DFT results

Compound  Case  Functional  Remark  Result
amorphous InGaZnO₄ cooled from the melt at 270 K/ps  O atom (neighbours Zn at 1.89 Å (which has 4 O), Zn at 1.90 Å (4 O), Zn at 1.99 Å (4 O), Zn at 2.10 Å (5 O)), defect-free, quenched sample 6, 1 eV broadening, energy scale calibrated to ZnO's measured peak  LAK with a full core hole on r²SCAN geometries  such values missed their lab check; a learned potential made the glass  O K-edge XANES onset energy at σ = 0.25 Mb 531.84 eV; center of mass of the O K-edge XAS spectrum between 528 and 548 eV 538.82 eV; 1st peak energy in O K-XANES (of 3 peaks) 534.0 eV; O K-edge absorption peak energy (2nd of 3 peaks) 536.0 eV; energy of the 3rd of 3 absorption maxima at the oxygen K edge 543.4 eV
amorphous oxide of Ga and Zn in the atomic ratio 1:5  O atom (of those within 4 Å) whose 1s level changes most at an O vacancy (charge +2)  r²SCAN with a full core hole  such values missed their lab check; a learned potential made the glass; some sites include a lasting rearrangement of the glass  mean O K-edge absorption onset over the 3 sites bonded to 3 Zn (cross-section threshold 0.25 Mb, 1 eV broadening, calibrated to the measured ZnO peak) 531.37 eV; mean O K-edge absorption onset over the 7 sites bonded to 4 Zn (cross-section threshold 0.25 Mb, 1 eV broadening, calibrated to the measured ZnO peak) 531.98 eV; centre of gravity of the oxygen K-edge absorption spectrum over 528–548 eV, with 1 eV broadening and calibration to the measured peak of ZnO, averaged across 29 sites 538.66 eV; lowest O K-edge XAS centroid among 29 sites (528–548 eV window, 1 eV broadening, aligned to the experimental peak of ZnO) 538.31 eV; O K-edge absorption centroid (528–548 eV, 1 eV broadening, calibrated to the measured ZnO peak, maximum over 29 sites) 539.04 eV; 1-standard-deviation spread in the center of gravity of the O K-edge absorption spectrum over 29 sites 0.18 eV
amorphous mixed oxide of indium, gallium and zinc in the atomic proportions 2:2:1  O atom (neighbours Ga at 1.86 Å (which has 4 O), Ga at 1.87 Å (4 O), In at 2.17 Å (6 O)), defect-free, quenched sample 8, 1 eV broadening, energy scale calibrated to ZnO's measured peak  LAK with a full core hole on r²SCAN geometries  such values missed their lab check; a learned potential made the glass  O K-edge XANES onset energy at σ = 0.25 Mb 532.25 eV; center of mass of the O K-edge XAS spectrum between 528 and 548 eV 538.57 eV; 1st peak energy in O K-XANES (of 2 peaks) 535.6 eV; O K-edge absorption peak energy (2nd of 2 peaks) 538.8 eV
amorphous mixed oxide of indium, gallium and zinc in the atomic proportions 2:3:1  random O atom, defect-free  r²SCAN with a full core hole  such values missed their lab check; a learned potential made the glass  mean O K-edge absorption onset over the 4 sites bonded to 3 Ga (cross-section threshold 0.25 Mb, 1 eV broadening, calibrated to the measured ZnO peak) 533.11 eV; O K-edge XANES onset at 0.25 Mb (mean of the 9 sites with 2 In and 1 Ga nearest neighbours, broadened by 1 eV, energy scale aligned to the measured ZnO peak) 531.90 eV; O K-edge XANES onset at 0.25 Mb (mean of the 3 sites with 2 In and 2 Ga nearest neighbours, broadened by 1 eV, energy scale aligned to the measured ZnO peak) 532.35 eV; mean O K-edge NEXAFS onset of the 6 sites having 2 In, 1 Ga and 1 Zn as bonded neighbours (threshold of 0.25 Mb, spectra broadened by 1 eV and calibrated to the experimental peak of ZnO) 531.99 eV; O K-edge XANES onset at 0.25 Mb (mean of the 13 sites with 1 In and 2 Ga nearest neighbours, broadened by 1 eV, energy scale aligned to the measured ZnO peak) 532.33 eV; mean O K-edge NEXAFS onset of the 4 sites having 1 In, 2 Ga and 1 Zn as bonded neighbours (threshold of 0.25 Mb, spectra broadened by 1 eV and calibrated to the experimental peak of ZnO) 532.61 eV
amorphous mixed oxide of indium, gallium and zinc in the atomic proportions 1:4:1  O atom (neighbours Ga at 1.84 Å (which has 4 O), Ga at 1.90 Å (5 O), Ga at 1.91 Å (3 O); 2.96 Å from the defect) at an O vacancy (charge 0; the missing O was bonded to 1 In and 2 Ga; nearest metals Ga at 1.3 Å, Ga at 1.7 Å, In at 2.5 Å, Ga at 3.1 Å and Ga at 3.4 Å), 1 eV broadening, energy scale calibrated to ZnO's measured peak  LAK with a full core hole on r²SCAN geometries  such values missed their lab check; a learned potential made the glass  O K-edge XANES onset energy at σ = 0.25 Mb 532.92 eV; center of mass of the O K-edge XAS spectrum between 528 and 548 eV 538.82 eV; 1st peak energy in O K-XANES (of 2 peaks) 535.0 eV; O K-edge absorption peak energy (2nd of 2 peaks) 538.7 eV
amorphous oxide of In and Ga in the atomic ratio 2:1  O atom (of a hydroxyl; neighbours In at 2.10 Å (which has 6 O), In at 2.12 Å (6 O); H at 0.982 Å; 0.98 Å from the defect) at interstitial H (charge +1; as a hydroxyl; nearest metals In at 2.5 Å, In at 2.5 Å, In at 2.6 Å, In at 2.9 Å and Ga at 3.0 Å), 1 eV broadening, energy scale calibrated to ZnO's measured peak  r²SCAN with a full core hole  such values missed their lab check; a learned potential made the glass  O K-edge XANES onset energy at σ = 0.25 Mb 533.11 eV; center of mass of the O K-edge XAS spectrum between 528 and 548 eV 539.48 eV; 1st peak energy in O K-XANES (of 4 peaks) 534.3 eV; O K-edge absorption peak energy (2nd of 4 peaks) 538.4 eV; energy of the 3rd of 4 absorption maxima at the oxygen K edge 541.6 eV; photon energy of the 4th of 4 absorption maxima at the oxygen K edge 546.6 eV
amorphous In-Ga oxide (In:Ga = 1:2)  O atom (neighbours Ga at 1.83 Å (which has 4 O), Ga at 1.87 Å (5 O), In at 2.16 Å (6 O)), defect-free, quenched sample 5, 1 eV broadening, energy scale calibrated to ZnO's measured peak  r²SCAN with half a core hole  such values missed their lab check; a learned potential made the glass  O K-edge XANES onset energy at σ = 0.25 Mb 532.84 eV; center of mass of the O K-edge XAS spectrum between 528 and 548 eV 539.01 eV; 1st peak energy in O K-XANES (of 3 peaks) 535.4 eV; O K-edge absorption peak energy (2nd of 3 peaks) 537.4 eV; energy of the 3rd of 3 absorption maxima at the oxygen K edge 539.5 eV
amorphous oxide of In and Zn in the atomic ratio 1:3  O atom (neighbours Zn at 1.89 Å (which has 4 O), Zn at 1.95 Å (4 O), In at 2.09 Å (5 O), Zn at 2.10 Å (5 O)), defect-free, quenched sample 7, 1 eV broadening, energy scale calibrated to ZnO's measured peak  r²SCAN with half a core hole  such values missed their lab check; a learned potential made the glass  O K-edge XANES onset energy at σ = 0.25 Mb 531.28 eV; center of mass of the O K-edge XAS spectrum between 528 and 548 eV 539.14 eV; 1st peak energy in O K-XANES (of 4 peaks) 534.9 eV; O K-edge absorption peak energy (2nd of 4 peaks) 537.2 eV; energy of the 3rd of 4 absorption maxima at the oxygen K edge 541.5 eV; photon energy of the 4th of 4 absorption maxima at the oxygen K edge 546.5 eV